Simulation summary

[r2SCAN+rVV10] methylated amorphous SiO2 with 2.8 Si-CH3/nm² and 1.4 OH/nm² (model of SiOCH), reaction BuCCH → C6H9* + H* (by C-H scission, opening one of the surface's Si-O bonds; BuCCH = 1-hexyne), in-plane cell area 1.45 nm² (remark: one patch of a glass that a learned potential made; the slab may have a lower form): dTS(H–O) of the bond formed in the reaction = 1.19 Å, dTS(C–Si) of the bond formed in the reaction = 2.11 Å, dTS(C–H) of the bond cleaved in the reaction = 1.37 Å, dTS(O–Si) of the bond cleaved in the reaction = 1.85 Å, lower limit of the transition-state imaginary frequency = 942 cm-1